First-principles data

* monoclinic Sn$_{11}$ZnBa$_{4}$O$_{16}$ (space group Pm, monoclinic): r2SCANh calculated band gap 2.48 eV